DFT results

Task: estimate the r²SCAN on r²SCAN+rVV10 geometries result for a free-standing (011) film of 8 cation layers cut from polar orthorhombic (Pca21) ZrO2 (polar axis c, with 1 NH3 taken up on each face per 38 Å² cell) (remark: not checked against measurements).
Answer: parent-crystal ΔE vs. bulk monoclinic (P21/c) 50.0 meV per cation

Q: What does r²SCAN on r²SCAN+rVV10 geometries give for a vacuum-separated HfO2 (011) slab containing 8 cation planes and constructed from the non-centrosymmetric orthorhombic structure (space group Pca2_1) (top and bottom surfaces each with 2 adsorbed H2O per 37 Å² cell, polar direction c) (remark: not checked against measurements)?
A: The parent-crystal ΔE vs. bulk monoclinic (P21/c) is 61.7 meV per cation.

Q: What does HSE06 on r²SCAN+rVV10 geometries give for a vacuum-separated Hf0.5Zr0.5O2 (001) slab containing 8 cation planes and constructed from the non-centrosymmetric orthorhombic structure (space group Pca2_1) (c is the polar axis, cation planes alternate between Hf and Zr, top and bottom surfaces each gain 2 H2O per cell (26 Å²), face names follow the as-cut polarization) (remark: not checked against measurements)?
A: The parent-crystal ΔE vs. bulk monoclinic (P21/c) is 67.1 meV per cation.